Simulation summary

We ran HSE06 (partly with r²SCAN force constants) + T-matrix on C in an interstitial position in monoclinic Ga2O3 (charge +4) (remark: not checked against measurements; the defect's scattering is probably a little low; a charged defect's resonance can depend on the cell's size; rough, as a distortion around the defect is nearly unstable) and found that its frequency of the lowest phonon-scattering resonance, sharp or broad, determined from scattering phase shifts is 0.80 THz.
When a Mn dopant on a C site in 4H-SiC (space group P6_3mc) (4H polytype, quasi-cubic (k) C site, charge +2, 3 unpaired electrons, Mn relaxed off the site, like an interstitial beside a vacancy) is calculated with r²SCAN + T-matrix (remark: not checked against measurements; the defect's scattering is probably a little low; a charged defect's resonance can depend on the cell's size; leaves out scattering by the defect's spin or reorientation), the frequency of the lowest phonon-scattering resonance, sharp or broad, determined from scattering phase shifts is 4.0 THz.
We ran PBEsol (partly with r²SCAN force constants) + T-matrix on interstitial Ni in BN (space group F-43m) (charge +2, 2 unpaired electrons) (remark: not checked against measurements; the defect's scattering is probably a little low; a charged defect's resonance can depend on the cell's size; leaves out scattering by the defect's spin or reorientation; rough, as a distortion around the defect is nearly unstable) and found that its frequency of the lowest phonon-scattering resonance, sharp or broad, determined from scattering phase shifts is 4.9 THz.
When an Au dopant on a Ge site in zinc blende GeSi (ordered model, charge -1) is calculated with r²SCAN + T-matrix (remark: not checked against measurements; rough, as its electronic state depends on the k-points; the real, disordered material conducts heat much less well; sensitive to a small gap between the defect's levels), the frequency of the lowest phonon-scattering resonance, sharp or broad, determined from scattering phase shifts is 1.6 THz.
We ran PBEsol (partly with r²SCAN force constants) + T-matrix on a B dopant on a Hf site in baddeleyite-type HfO2 (charge -1, B relaxed off the site, like an interstitial beside a vacancy) (remark: not checked against measurements; the defect's scattering is probably a little low; a charged defect's resonance can depend on the cell's size; the host's anharmonic force constants fit less well than usual) and found that its frequency of the lowest phonon-scattering resonance, sharp or broad, determined from scattering phase shifts is 4.3 THz.
When C in an interstitial position in ZnO (charge +1, 1 unpaired electron) is calculated with PBEsol (partly with r²SCAN force constants) + T-matrix (remark: not checked against measurements; the defect's scattering is probably a little low; a charged defect's resonance can depend on the cell's size; leaves out scattering by the defect's spin or reorientation; from a small supercell, whose images affect the defect strongly; rough, as an atom is too loosely held to be harmonic), the frequency of the lowest phonon-scattering resonance, sharp or broad, determined from scattering phase shifts is 2.2 THz.
We ran HSE06 (partly with r²SCAN force constants) + T-matrix on a C dopant on an Al site in AlN (charge -1, C relaxed off the site) (remark: not checked against measurements; the defect's scattering is probably a little low; a charged defect's resonance can depend on the cell's size) and found that its frequency of the lowest phonon-scattering resonance, sharp or broad, determined from scattering phase shifts is 6.5 THz.
We ran r²SCAN + T-matrix on a Na dopant on a Ga site in ZnInGaO4 (space group R3m) (ordered model, charge -2) (remark: not checked against measurements; the defect's scattering is probably a little low; a charged defect's resonance can depend on the cell's size; the real, disordered material conducts heat much less well) and found that its frequency of the lowest phonon-scattering resonance, sharp or broad, determined from scattering phase shifts is 2.3 THz.